Computed values

Within r²SCAN, the AsCdPSi (001) surface (I2_12_12_1) (a half-occupied layer of As termination above CdSi, from the bulk band edges) is found to have an ionization energy of 5.55 eV.

Within r2SCAN+U, one calcium and one iron atom with their lattice sites swapped in CaFe3O13P3 (P2_1/m) (charge: 0) is found to have an energy to exchange two nearby atoms of 2.24 eV.